Simulation summary

Within r2SCAN+rVV10, a neutral Cd atom on Ga's site in clean (111)A surface of GaAs with 2×2 reconstruction (periodic surface cell, 1.66 nm²) is found to have a Bader atomic charge of Cd in layer 1 of 0.48 e, a third-layer Cd Bader charge of 0.49 e and a net Bader charge on the Cd atom, fifth atomic layer of 0.52 e.
Cd on Hf's site in 1T-HfS2 (P-3m1) was studied in r2SCAN+rVV10 (remark: this charge state isn't settled), where its Bader charge on Cd for defect charge state q = 0 equals 0.91 e and its Bader charge on Cd for defect charge state q = -2 equals 0.99 e.
Within r2SCAN, Cd on Zr's site in HfZrO4 (Cmmm) (remark: this charge state isn't settled) is found to have a Bader charge on Cd for defect charge state q = +1 of 1.37 e, a Bader charge on Cd for defect charge state q = -1 of 1.45 e and a Bader charge on Cd for defect charge state q = -2 of 1.37 e.